PBEsol run on otherwise H-covered Si(110), band of the bend of SiH bonded to three Si (4 modes per cell) at the reacting site before the step SiH3Cl(g) → SiH3* + Cl* (at two bonded surface atoms (bare Si and bare Si)), 1.3 nm² cell (remark: not checked against measurements; rough, from few k-points) finished: infrared intensity (per cell, summed over both in-plane directions) = 1100 km/mol
PBEsol run on a-SiO2 with 4.1 surface OH sites per nm², band of the bend of CH bonded to two C (mixed with the C-C stretch of CH bonded to two C; the 2nd highest in wavenumber of 6 such; one mode per cell) at the reacting site after the step O-H* + SiPh(OMe)3 → O-SiPh(OMe)2* + MeOH, cell covering 1.5 square nanometres (remark: not checked against measurements; one small patch, and a learned potential made the glass; the product may have lower forms) finished: infrared intensity (per cell, field normal to the surface) = 0.3 km/mol
rev-vdW-DF2 run on β-Si3N4(0001) surface terminated with 6.0 NH2 and 6.0 NH per nm², band of the Si-N stretch of NH2 bonded to Si (mixed with the motion of the slab's own bonds; 2 modes per cell) at the reacting site before the step N-H* + Hf(MeCp)2Me(OMe) → N-Hf(MeCp)2(OMe)* + CH4, cell covering 1.5 square nanometres (remark: not checked against measurements) finished: infrared intensity (per cell, field normal to the surface) = 40 km/mol
rev-vdW-DF2 run on hydroxylated monoclinic HfO2(-111), with 2.3 terminal OH and 2.3 bridging OH per nm², band of the Hf-Cl stretch of Cl bonded to two Hf (one mode per cell) at the reacting site after the step O-H* + O-HfCl3* → (O)2HfCl2* + HCl (earlier: HfCl4 binds at O-H and loses Cl as HCl), 1.3 nm² cell (remark: not checked against measurements; the product may have lower forms) finished: infrared intensity (per cell, field normal to the surface) = 9.1 km/mol